First-principles data

Q: What does HSE06+D3 give for ordered InTe₀.₅Se₀.₅ (Cm)?
A: The theoretical bandgap is 1.2 eV.

Task: estimate the r2SCAN result for a (001) slab of F₆GaY (Fm-3m) (12.2 Å film).
Answer: theoretical bandgap 6.0 eV

Q: What does rVV10 give for SnTaTi (I4/mmm)?
A: The theoretical bandgap is 0.0 eV.

Q: What does optB88-vdW give for Hf4ZrC2N3 (C2/m)?
A: The theoretical bandgap is 0.0 eV.

Q: What does HSE06 give for a (001) slab of MoV₁₁ (Immm) (6.3 Å film)?
A: The theoretical bandgap is 0.0 eV.

Task: estimate the HSE06 result for La₂S₃ (lanthanum sesquisulfide) (R-3c).
Answer: theoretical bandgap 3.6 eV
Measurements on La2S3 (phase not stated) find a band gap of 2.8 eV.

Q: What does r2SCAN+SOC give for the (0001) surface of TaSn2 (P6222) (4.9 Å film)?
A: The theoretical bandgap is 0.0 eV.

Q: What does HSE06 give for Co₃IrRu (Imm2)?
A: The theoretical bandgap is 0.0 eV.

Task: estimate the HSE06 result for a (10-10) slab of Fe₃Ga (about 13 Å thick, with Co for the outermost Fe).
Answer: theoretical bandgap 0.0 eV

Task: estimate the vdW-DF-cx result for BaMo₃Se₃ (P6₃/m).
Answer: theoretical bandgap 0.0 eV

Q: What does HSE06 give for NbTa₈ (I4/mmm)?
A: The theoretical bandgap is 0.0 eV.

Q: What does HSE12s give for a (10-10) slab of BaPt₃ (R-3m) (5.2 Å film)?
A: The theoretical bandgap is 0.0 eV.

Task: estimate the LDA result for HfO2 (P42/nmc).
Answer: theoretical bandgap 4.6 eV
In experiments on HfO2 (phase not stated), the band gap is 5.8 eV (approximate).

Task: estimate the PBEsol result for MgSc3In2 (P-3m1).
Answer: theoretical bandgap 0.0 eV

Q: What does HSE06 give for a (100) slab of Co₅FeNi₂ (I4/mmm) (8.7 Å film)?
A: The theoretical bandgap is 0.0 eV.

Task: estimate the HSE06 result for a (110) slab of ordered PbSe₀.₈Te₀.₂ (I4/mmm) (12.4 Å film).
Answer: theoretical bandgap 1.3 eV

Task: estimate the r2SCAN+rVV10 result for Bi3SbS2Se2Te2 (Cm).
Answer: theoretical bandgap 0.2 eV

Q: What does rVV10 give for a two-dimensional (2D) nanosheet of HfS₂Se₂V (Pm) (2 layers)?
A: The theoretical bandgap is 0.0 eV.

Task: estimate the HSE06 result for MgPtO3 (R3c).
Answer: theoretical bandgap 2.8 eV

Task: estimate the PBEsol+DMFT result for Bi₃InPd₄ (Imm2).
Answer: theoretical bandgap 0.0 eV

Task: estimate the r2SCAN+SOC result for Mg₂Pd₉W (P4/mmm).
Answer: theoretical bandgap 0.0 eV

Q: What does HISS+SOC give for a (10-10) slab of Al₃Ge₂PtY₃ (P-62m) (18.0 Å film)?
A: The theoretical bandgap is 0.0 eV.

Task: estimate the HSE12s result for a (010) slab of Cl₂H₃Rb₅ (C2/m) (6.5 Å film) (remark: doubtful: the cells may differ in a second way, such as a distortion that only some of them made, so their differences needn't come from the stated change).
Answer: theoretical bandgap 3.4 eV

Task: estimate the HISS result for a (10-10) slab of Mn₅Rh (P-62m) (11.3 Å film).
Answer: theoretical bandgap 0.0 eV

Q: What does HSE06 give for CoGeMgRu (F-43m)?
A: The theoretical bandgap is 0.0 eV.

Q: What does rVV10 give for BaGeLi₂O₄ (I-42m)?
A: The theoretical bandgap is 3.8 eV.

Task: estimate the HSE06 result for a (100) slab of Nb₆Ru₇Ta (C2/m) (9.2 Å film).
Answer: theoretical bandgap 0.0 eV

Q: What does HSEsol give for a (11-20) slab of Cs₂I₃K (about 10 Å thick ({110} on the underlying cubic axes))?
A: The theoretical bandgap is 4.5 eV.

Q: What does PBEsol give for BC₃Ru₂ (Fmm2)?
A: The theoretical bandgap is 0.0 eV.

Q: What does HISS give for a (11-20) slab of FrO₂Y (P6₃/mmc) (8.9 Å film)?
A: The theoretical bandgap is 2.9 eV.

Task: estimate the GW (G0W0 from PBEsol) result for the (010) surface of MgSnPAs (Cc) (4.2 Å film).
Answer: theoretical bandgap 2.8 eV

Task: estimate the vdW-DF-C09 result for a (110) slab of CaPt₂Y (P4/mmm) (9.8 Å film).
Answer: theoretical bandgap 0.0 eV